When gaseous FeMe2 (name: dimethyliron) is calculated with G0W0@ωB97X-D3(BJ)//ωB97X-D3(BJ) (remark: not checked against measurements), the binding energy of occupied level 7 (counted from the highest, with levels of like energy grouped) is 13.3 eV, the binding energy of occupied level 8 (counted from the highest, with levels of like energy grouped) is 13.4 eV, the binding energy of occupied level 9 (counted from the highest, with levels of like energy grouped) is 13.7 eV, the binding energy of occupied level 10 (counted from the highest, with levels of like energy grouped) is 14.3 eV and the binding energy of occupied level 11 (counted from the highest, with levels of like energy grouped) is 21.4 eV.
We ran G0W0@ωB97X-D3(BJ)//ωB97X-D3(BJ) on gaseous ZrCl2(OEt) (name: dichloro(ethoxo)zirconium) (remark: not checked against measurements) and found that its binding energy of occupied level 7 (counted from the highest, with levels of like energy grouped) is 12.9 eV, its binding energy of occupied level 8 (counted from the highest, with levels of like energy grouped) is 14.1 eV, its binding energy of occupied level 9 (counted from the highest, with levels of like energy grouped) is 15.1 eV, its binding energy of occupied level 10 (counted from the highest, with levels of like energy grouped) is 16.5 eV, its binding energy of occupied level 11 (counted from the highest, with levels of like energy grouped) is 16.8 eV and its binding energy of occupied level 12 (counted from the highest, with levels of like energy grouped) is 20.9 eV.
We ran G0W0@ωB97X-D3(BJ)//ωB97X-D3(BJ) on gaseous SiMe(OH) (name: hydroxo(methyl)silicon) and found that its binding energy of occupied level 7 (counted from the highest, with levels of like energy grouped) is 18.4 eV.
When gaseous InMe(dmp) (name: (3-dimethylaminopropyl)(methyl)indium) is calculated with G0W0@ωB97X-D3(BJ)//ωB97X-D3(BJ) (remark: not checked against measurements), the binding energy of occupied level 7 (counted from the highest, with levels of like energy grouped) is 11.8 eV, the binding energy of occupied level 8 (counted from the highest, with levels of like energy grouped) is 12.2 eV, the binding energy of occupied level 9 (counted from the highest, with levels of like energy grouped) is 13.0 eV, the binding energy of occupied level 10 (counted from the highest, with levels of like energy grouped) is 13.2 eV, the binding energy of occupied level 11 (counted from the highest, with levels of like energy grouped) is 13.8 eV and the binding energy of occupied level 12 (counted from the highest, with levels of like energy grouped) is 14.6 eV.
We ran G0W0@ωB97X-D3(BJ)//ωB97X-D3(BJ) on gaseous LuOF (name: fluorooxolutetium) (remark: not checked against measurements) and found that its binding energy of occupied level 7 (counted from the highest, with levels of like energy grouped) is 24.4 eV, its binding energy of occupied level 8 (counted from the highest, with levels of like energy grouped) is 33.1 eV and its binding energy of occupied level 9 (counted from the highest, with levels of like energy grouped) is 36.2 eV.
We ran G0W0@ωB97X-D3(BJ)//ωB97X-D3(BJ) on gaseous Ir(Me-amd) (name: (N,N'-dimethylacetamidinato)iridium) (remark: not checked against measurements) and found that its binding energy of occupied level 7 (counted from the highest, with levels of like energy grouped) is 12.0 eV, its binding energy of occupied level 8 (counted from the highest, with levels of like energy grouped) is 12.0 eV, its binding energy of occupied level 9 (counted from the highest, with levels of like energy grouped) is 13.9 eV, its binding energy of occupied level 10 (counted from the highest, with levels of like energy grouped) is 14.2 eV, its binding energy of occupied level 11 (counted from the highest, with levels of like energy grouped) is 14.7 eV and its binding energy of occupied level 12 (counted from the highest, with levels of like energy grouped) is 15.6 eV.
When gaseous Zr(NMe2)3(SMe) (name: tris(dimethylamido)(methanethiolato)zirconium) is calculated with G0W0@ωB97X-D3(BJ)//ωB97X-D3(BJ) (remark: not checked against measurements), the binding energy of occupied level 7 (counted from the highest, with levels of like energy grouped) is 11.2 eV, the binding energy of occupied level 8 (counted from the highest, with levels of like energy grouped) is 11.8 eV, the binding energy of occupied level 9 (counted from the highest, with levels of like energy grouped) is 13.1 eV, the binding energy of occupied level 10 (counted from the highest, with levels of like energy grouped) is 13.8 eV, the binding energy of occupied level 11 (counted from the highest, with levels of like energy grouped) is 14.3 eV and the binding energy of occupied level 12 (counted from the highest, with levels of like energy grouped) is 15.0 eV.
When gaseous ZrF(OH)2 (name: fluorodihydroxozirconium) is calculated with G0W0@ωB97X-D3(BJ)//ωB97X-D3(BJ) (remark: not checked against measurements), the binding energy of occupied level 7 (counted from the highest, with levels of like energy grouped) is 17.3 eV, the binding energy of occupied level 8 (counted from the highest, with levels of like energy grouped) is 30.0 eV, the binding energy of occupied level 9 (counted from the highest, with levels of like energy grouped) is 34.2 eV, the binding energy of occupied level 10 (counted from the highest, with levels of like energy grouped) is 37.2 eV, the binding energy of occupied level 11 (counted from the highest, with levels of like energy grouped) is 37.9 eV and the binding energy of occupied level 12 (counted from the highest, with levels of like energy grouped) is 38.5 eV.
When gaseous InMe(OH) (name: hydroxo(methyl)indium) is calculated with G0W0@ωB97X-D3(BJ)//ωB97X-D3(BJ) (remark: not checked against measurements), the binding energy of occupied level 7 (counted from the highest, with levels of like energy grouped) is 14.2 eV, the binding energy of occupied level 8 (counted from the highest, with levels of like energy grouped) is 15.3 eV, the binding energy of occupied level 9 (counted from the highest, with levels of like energy grouped) is 21.9 eV, the binding energy of occupied level 10 (counted from the highest, with levels of like energy grouped) is 24.3 eV, the binding energy of occupied level 11 (counted from the highest, with levels of like energy grouped) is 24.5 eV and the binding energy of occupied level 12 (counted from the highest, with levels of like energy grouped) is 24.6 eV.
We ran G0W0@ωB97X-D3(BJ)//ωB97X-D3(BJ) on gaseous IrBr(CO)2 (name: bromodicarbonyliridium) (remark: not checked against measurements) and found that its binding energy of occupied level 7 (counted from the highest, with levels of like energy grouped) is 12.9 eV, its binding energy of occupied level 8 (counted from the highest, with levels of like energy grouped) is 16.3 eV, its binding energy of occupied level 9 (counted from the highest, with levels of like energy grouped) is 16.8 eV, its binding energy of occupied level 10 (counted from the highest, with levels of like energy grouped) is 17.5 eV, its binding energy of occupied level 11 (counted from the highest, with levels of like energy grouped) is 19.7 eV and its binding energy of occupied level 12 (counted from the highest, with levels of like energy grouped) is 20.3 eV.
We ran G0W0@ωB97X-D3(BJ)//ωB97X-D3(BJ) on gaseous Zr(O)H (name: hydridooxozirconium) (remark: not checked against measurements) and found that its binding energy of occupied level 7 (counted from the highest, with levels of like energy grouped) is 37.7 eV.
When gaseous Si(iPr)Cl3 (name: trichloro(isopropyl)silane) is calculated with G0W0@ωB97X-D3(BJ)//ωB97X-D3(BJ), the binding energy of occupied level 7 (counted from the highest, with levels of like energy grouped) is 13.3 eV, the binding energy of occupied level 8 (counted from the highest, with levels of like energy grouped) is 14.2 eV, the binding energy of occupied level 9 (counted from the highest, with levels of like energy grouped) is 14.6 eV, the binding energy of occupied level 10 (counted from the highest, with levels of like energy grouped) is 15.0 eV, the binding energy of occupied level 11 (counted from the highest, with levels of like energy grouped) is 15.6 eV and the binding energy of occupied level 12 (counted from the highest, with levels of like energy grouped) is 16.1 eV.
When gaseous RuH2F2 (name: difluorodihydridoruthenium) is calculated with G0W0@ωB97X-D3(BJ)//ωB97X-D3(BJ) (remark: not checked against measurements), the binding energy of occupied level 7 (counted from the highest, with levels of like energy grouped) is 14.5 eV, the binding energy of occupied level 8 (counted from the highest, with levels of like energy grouped) is 14.6 eV, the binding energy of occupied level 9 (counted from the highest, with levels of like energy grouped) is 15.0 eV, the binding energy of occupied level 10 (counted from the highest, with levels of like energy grouped) is 15.0 eV, the binding energy of occupied level 11 (counted from the highest, with levels of like energy grouped) is 16.2 eV and the binding energy of occupied level 12 (counted from the highest, with levels of like energy grouped) is 16.7 eV.
We ran G0W0@ωB97X-D3(BJ)//ωB97X-D3(BJ) on gaseous Se(NCO)2 (name: bis(isocyanato)selenium) and found that its binding energy of occupied level 7 (counted from the highest, with levels of like energy grouped) is 16.5 eV, its binding energy of occupied level 8 (counted from the highest, with levels of like energy grouped) is 16.8 eV, its binding energy of occupied level 9 (counted from the highest, with levels of like energy grouped) is 17.7 eV, its binding energy of occupied level 10 (counted from the highest, with levels of like energy grouped) is 18.2 eV and its binding energy of occupied level 11 (counted from the highest, with levels of like energy grouped) is 18.9 eV.
We ran G0W0@ωB97X-D3(BJ)//ωB97X-D3(BJ) on gaseous Si(OMe)2(OiPr) (name: isopropoxodimethoxosilicon) (remark: not checked against measurements) and found that its binding energy of occupied level 7 (counted from the highest, with levels of like energy grouped) is 12.1 eV, its binding energy of occupied level 8 (counted from the highest, with levels of like energy grouped) is 12.5 eV, its binding energy of occupied level 9 (counted from the highest, with levels of like energy grouped) is 12.9 eV, its binding energy of occupied level 10 (counted from the highest, with levels of like energy grouped) is 13.5 eV, its binding energy of occupied level 11 (counted from the highest, with levels of like energy grouped) is 13.8 eV and its binding energy of occupied level 12 (counted from the highest, with levels of like energy grouped) is 13.9 eV.
We ran G0W0@ωB97X-D3(BJ)//ωB97X-D3(BJ) on gaseous BFI2 (name: fluorodiiodoborane) and found that its binding energy of occupied level 7 (counted from the highest, with levels of like energy grouped) is 17.2 eV and its binding energy of occupied level 8 (counted from the highest, with levels of like energy grouped) is 19.7 eV.
We ran G0W0@ωB97X-D3(BJ)//ωB97X-D3(BJ) on gaseous NbCl4(NHtBu) (name: (tert-butylamido)tetrachloroniobium) (remark: not checked against measurements) and found that its binding energy of occupied level 7 (counted from the highest, with levels of like energy grouped) is 12.9 eV, its binding energy of occupied level 8 (counted from the highest, with levels of like energy grouped) is 12.9 eV, its binding energy of occupied level 9 (counted from the highest, with levels of like energy grouped) is 13.3 eV, its binding energy of occupied level 10 (counted from the highest, with levels of like energy grouped) is 13.5 eV, its binding energy of occupied level 11 (counted from the highest, with levels of like energy grouped) is 13.6 eV and its binding energy of occupied level 12 (counted from the highest, with levels of like energy grouped) is 13.7 eV.
When gaseous GeCl2(NCMe) (name: (acetonitrile)dichlorogermanium) is calculated with G0W0@ωB97X-D3(BJ)//ωB97X-D3(BJ), the binding energy of occupied level 7 (counted from the highest, with levels of like energy grouped) is 13.8 eV, the binding energy of occupied level 8 (counted from the highest, with levels of like energy grouped) is 14.6 eV, the binding energy of occupied level 9 (counted from the highest, with levels of like energy grouped) is 17.0 eV, the binding energy of occupied level 10 (counted from the highest, with levels of like energy grouped) is 17.1 eV and the binding energy of occupied level 11 (counted from the highest, with levels of like energy grouped) is 18.5 eV.
We ran G0W0@ωB97X-D3(BJ)//ωB97X-D3(BJ) on gaseous CFClI (name: chlorofluoroiodomethyl radical) (remark: not checked against measurements) and found that its binding energy of occupied level 7 (counted from the highest, with levels of like energy grouped) is 13.9 eV, its binding energy of occupied level 8 (counted from the highest, with levels of like energy grouped) is 16.8 eV, its binding energy of occupied level 9 (counted from the highest, with levels of like energy grouped) is 17.2 eV, its binding energy of occupied level 10 (counted from the highest, with levels of like energy grouped) is 17.7 eV, its binding energy of occupied level 11 (counted from the highest, with levels of like energy grouped) is 17.9 eV and its binding energy of occupied level 12 (counted from the highest, with levels of like energy grouped) is 21.0 eV.
When gaseous AuMe(N2) (name: (dinitrogen)(methyl)gold) is calculated with G0W0@ωB97X-D3(BJ)//ωB97X-D3(BJ) (remark: not checked against measurements), the binding energy of occupied level 7 (counted from the highest, with levels of like energy grouped) is 20.8 eV, the binding energy of occupied level 8 (counted from the highest, with levels of like energy grouped) is 21.6 eV and the binding energy of occupied level 9 (counted from the highest, with levels of like energy grouped) is 36.0 eV.
We ran G0W0@ωB97X-D3(BJ)//ωB97X-D3(BJ) on gaseous MnCp(CO)2(NH3) (name: amminedicarbonyl(cyclopentadienyl)manganese) (remark: not checked against measurements) and found that its binding energy of occupied level 7 (counted from the highest, with levels of like energy grouped) is 13.0 eV, its binding energy of occupied level 8 (counted from the highest, with levels of like energy grouped) is 13.2 eV, its binding energy of occupied level 9 (counted from the highest, with levels of like energy grouped) is 13.8 eV, its binding energy of occupied level 10 (counted from the highest, with levels of like energy grouped) is 13.8 eV, its binding energy of occupied level 11 (counted from the highest, with levels of like energy grouped) is 14.4 eV and its binding energy of occupied level 12 (counted from the highest, with levels of like energy grouped) is 14.6 eV.
We ran G0W0@ωB97X-D3(BJ)//ωB97X-D3(BJ) on gaseous BF(OH)2 (name: fluorodihydroxyborane) and found that its binding energy of occupied level 7 (counted from the highest, with levels of like energy grouped) is 18.5 eV and its binding energy of occupied level 8 (counted from the highest, with levels of like energy grouped) is 19.6 eV.
When gaseous Ti(NMe2)4 (name: tetrakis(dimethylamido)titanium (TDMAT)) is calculated with G0W0@ωB97X-D3(BJ)//ωB97X-D3(BJ) (remark: not checked against measurements), the binding energy of occupied level 7 (counted from the highest, with levels of like energy grouped) is 13.5 eV, the binding energy of occupied level 8 (counted from the highest, with levels of like energy grouped) is 14.7 eV, the binding energy of occupied level 9 (counted from the highest, with levels of like energy grouped) is 15.0 eV, the binding energy of occupied level 10 (counted from the highest, with levels of like energy grouped) is 15.4 eV, the binding energy of occupied level 11 (counted from the highest, with levels of like energy grouped) is 15.7 eV and the binding energy of occupied level 12 (counted from the highest, with levels of like energy grouped) is 19.5 eV.
We ran G0W0@ωB97X-D3(BJ)//ωB97X-D3(BJ) on gaseous CrOF (name: fluorooxochromium) (remark: not checked against measurements) and found that its binding energy of occupied level 7 (counted from the highest, with levels of like energy grouped) is 13.4 eV, its binding energy of occupied level 8 (counted from the highest, with levels of like energy grouped) is 13.4 eV, its binding energy of occupied level 9 (counted from the highest, with levels of like energy grouped) is 14.7 eV, its binding energy of occupied level 10 (counted from the highest, with levels of like energy grouped) is 14.9 eV, its binding energy of occupied level 11 (counted from the highest, with levels of like energy grouped) is 15.5 eV and its binding energy of occupied level 12 (counted from the highest, with levels of like energy grouped) is 15.9 eV.
When gaseous GeH2Cl (name: chlorogermyl radical) is calculated with G0W0@ωB97X-D3(BJ)//ωB97X-D3(BJ) (remark: not checked against measurements), the binding energy of occupied level 7 (counted from the highest, with levels of like energy grouped) is 13.5 eV, the binding energy of occupied level 8 (counted from the highest, with levels of like energy grouped) is 13.7 eV, the binding energy of occupied level 9 (counted from the highest, with levels of like energy grouped) is 17.9 eV, the binding energy of occupied level 10 (counted from the highest, with levels of like energy grouped) is 18.6 eV and the binding energy of occupied level 11 (counted from the highest, with levels of like energy grouped) is 25.1 eV.
When gaseous GaMeCl (name: chloro(methyl)gallium) is calculated with G0W0@ωB97X-D3(BJ)//ωB97X-D3(BJ) (remark: not checked against measurements), the binding energy of occupied level 7 (counted from the highest, with levels of like energy grouped) is 14.7 eV, the binding energy of occupied level 8 (counted from the highest, with levels of like energy grouped) is 14.8 eV, the binding energy of occupied level 9 (counted from the highest, with levels of like energy grouped) is 22.6 eV, the binding energy of occupied level 10 (counted from the highest, with levels of like energy grouped) is 24.3 eV, the binding energy of occupied level 11 (counted from the highest, with levels of like energy grouped) is 26.6 eV and the binding energy of occupied level 12 (counted from the highest, with levels of like energy grouped) is 26.8 eV.
We ran G0W0@ωB97X-D3(BJ)//ωB97X-D3(BJ) on gaseous AlMe(NCO) (name: (isocyanato)(methyl)aluminium) (remark: not checked against measurements) and found that its binding energy of occupied level 7 (counted from the highest, with levels of like energy grouped) is 16.8 eV, its binding energy of occupied level 8 (counted from the highest, with levels of like energy grouped) is 18.1 eV, its binding energy of occupied level 9 (counted from the highest, with levels of like energy grouped) is 22.4 eV, its binding energy of occupied level 10 (counted from the highest, with levels of like energy grouped) is 28.5 eV and its binding energy of occupied level 11 (counted from the highest, with levels of like energy grouped) is 33.6 eV.
We ran G0W0@ωB97X-D3(BJ)//ωB97X-D3(BJ) on gaseous AlH(SiMe3) (name: hydrido(trimethylsilyl)aluminium) (remark: not checked against measurements) and found that its binding energy of occupied level 7 (counted from the highest, with levels of like energy grouped) is 13.7 eV, its binding energy of occupied level 8 (counted from the highest, with levels of like energy grouped) is 13.9 eV, its binding energy of occupied level 9 (counted from the highest, with levels of like energy grouped) is 14.4 eV, its binding energy of occupied level 10 (counted from the highest, with levels of like energy grouped) is 14.7 eV, its binding energy of occupied level 11 (counted from the highest, with levels of like energy grouped) is 15.7 eV and its binding energy of occupied level 12 (counted from the highest, with levels of like energy grouped) is 22.0 eV.
We ran G0W0@ωB97X-D3(BJ)//ωB97X-D3(BJ) on gaseous IrMe2 (name: dimethyliridium) (remark: not checked against measurements) and found that its binding energy of occupied level 7 (counted from the highest, with levels of like energy grouped) is 11.4 eV, its binding energy of occupied level 8 (counted from the highest, with levels of like energy grouped) is 11.5 eV, its binding energy of occupied level 9 (counted from the highest, with levels of like energy grouped) is 14.1 eV, its binding energy of occupied level 10 (counted from the highest, with levels of like energy grouped) is 14.5 eV and its binding energy of occupied level 11 (counted from the highest, with levels of like energy grouped) is 22.0 eV.
We ran G0W0@ωB97X-D3(BJ)//ωB97X-D3(BJ) on gaseous C3F3 (name: trifluoropropargyl radical) (remark: not checked against measurements) and found that its binding energy of occupied level 7 (counted from the highest, with levels of like energy grouped) is 18.0 eV, its binding energy of occupied level 8 (counted from the highest, with levels of like energy grouped) is 18.5 eV, its binding energy of occupied level 9 (counted from the highest, with levels of like energy grouped) is 19.1 eV, its binding energy of occupied level 10 (counted from the highest, with levels of like energy grouped) is 20.3 eV, its binding energy of occupied level 11 (counted from the highest, with levels of like energy grouped) is 21.5 eV and its binding energy of occupied level 12 (counted from the highest, with levels of like energy grouped) is 23.6 eV.
We ran G0W0@ωB97X-D3(BJ)//ωB97X-D3(BJ) on gaseous Ru(PhEt) (name: (ethylbenzene)ruthenium) (remark: not checked against measurements) and found that its binding energy of occupied level 7 (counted from the highest, with levels of like energy grouped) is 10.0 eV, its binding energy of occupied level 8 (counted from the highest, with levels of like energy grouped) is 10.2 eV, its binding energy of occupied level 9 (counted from the highest, with levels of like energy grouped) is 10.4 eV, its binding energy of occupied level 10 (counted from the highest, with levels of like energy grouped) is 11.8 eV, its binding energy of occupied level 11 (counted from the highest, with levels of like energy grouped) is 12.0 eV and its binding energy of occupied level 12 (counted from the highest, with levels of like energy grouped) is 12.5 eV.
We ran G0W0@ωB97X-D3(BJ)//ωB97X-D3(BJ) on gaseous HfF(NMe2)2 (name: bis(dimethylamido)fluorohafnium) (remark: not checked against measurements) and found that its binding energy of occupied level 7 (counted from the highest, with levels of like energy grouped) is 13.4 eV, its binding energy of occupied level 8 (counted from the highest, with levels of like energy grouped) is 13.9 eV, its binding energy of occupied level 9 (counted from the highest, with levels of like energy grouped) is 14.0 eV, its binding energy of occupied level 10 (counted from the highest, with levels of like energy grouped) is 14.0 eV, its binding energy of occupied level 11 (counted from the highest, with levels of like energy grouped) is 14.1 eV and its binding energy of occupied level 12 (counted from the highest, with levels of like energy grouped) is 14.5 eV.